| compound | space group | case | functional | remark | result | measured |
|---|---|---|---|---|---|---|
| W6TaTi | Pmmm | +0.8% (001) biaxial strain | AM05 | - | DOS within ~0.2 eV of EF 0.520 states/eV per atom | - |
| ordered Ru2Ge0.5Si0.5 | P-6m2 | - | GGA-PBE | - | DOS within ~0.2 eV of EF 1.296 states/eV per atom; near-EF spin polarization -34.04 %; largest single-site spin moment (m_max) 0.635 μ_B | - |
| WSbCl | P-6m2 | - | rev-vdW-DF2 | - | DOS within ~0.2 eV of EF 0.769 states/eV per atom | - |
| Sn3InAu | Cc | uniaxial [001] strain of -1% | r²SCAN | - | DOS within ~0.2 eV of EF 0.379 states/eV per atom; strain energy 0.379 meV/atom; uniaxial stress (tension positive) -0.477 GPa | - |
| Sn2Au | I4/mmm | - | GGA-PBE | doubtful: the k-mesh, or the interpolation on it, may be too coarse | DOS within ~0.2 eV of EF 0.344 states/eV per atom; average electron speed at the Fermi level 9.747 10⁵ m/s | - |
| NbVSe4 | - | sheet, fixed VNbS4 cell | GGA-PBE | - | DOS within ~0.2 eV of EF 1.041 states/eV per atom | - |
| osbornite (TiN) | - | - | AM05 | - | DOS within ~0.2 eV of EF 0.401 states/eV per atom; average electron speed at the Fermi level 7.365 10⁵ m/s | - |
| B2 AlRu | Pm-3m | -1% (111) biaxial strain | rev-vdW-DF2 | - | DOS within ~0.2 eV of EF 0.786 states/eV per atom; average electron speed at the Fermi level 5.598 10⁵ m/s; strain energy 3.462 meV/atom; average in-plane stress (tensile positive) -4.238 GPa | - |
| MgZrBi2 | R-3m | -1% uniaxial strain along [0001] | GGA-PBEsol | - | DOS within ~0.2 eV of EF 0.409 states/eV per atom; average electron speed at the Fermi level 4.996 10⁵ m/s; strain energy 0.338 meV/atom; uniaxial stress (tension positive) -0.474 GPa | - |
| InS | Fm-3m | - | GGA-PBE | - | DOS within ~0.2 eV of EF 0.511 states/eV per atom; average electron speed at the Fermi level 7.466 10⁵ m/s; Hill-averaged shear modulus GH 11.18 GPa; Young's modulus E in the Hill approximation 31.52 GPa; c11 65.06 GPa; c12 54.08 GPa | - |
| SmS | Fm-3m | - | revPBE | - | DOS within ~0.2 eV of EF 0.570 states/eV per atom; average electron speed at the Fermi level 2.057 10⁵ m/s; near-EF spin polarization 80.29 %; largest single-site spin moment (m_max) 5.995 μ_B | - |
| epsilon-FeSi-type NiSi | - | - | TPSS | - | DOS within ~0.2 eV of EF 0.328 states/eV per atom | - |
| SnVS4 | Cmmm | fixed NbSnS4 cell | GGA-PBEsol | - | DOS within ~0.2 eV of EF 0.546 states/eV per atom; near-EF spin polarization 80.11 %; largest single-site spin moment (m_max) 1.131 μ_B | - |
| CrNiAs | P-62m | - | r²SCAN | doubtful | DOS within ~0.2 eV of EF 0.261 states/eV per atom; near-EF spin polarization 0.67 % | - |
| rock-salt HfN | Fm-3m | - | revPBE | - | DOS within ~0.2 eV of EF 0.316 states/eV per atom; average electron speed at the Fermi level 10.52 10⁵ m/s; Hill-averaged shear modulus GH 153.4 GPa; Young's modulus E in the Hill approximation 384.8 GPa; c11 563.2 GPa; c12 109.9 GPa | shear modulus 202 GPa (cubic), Young's modulus 498 GPa (rock salt, orientation average from single-crystal elastic constants), C11 679 GPa (rock salt), C12 119 GPa (rock salt) |
| SbVC2 | P63mc | - | GGA-PBE | - | DOS within ~0.2 eV of EF 0.603 states/eV per atom | - |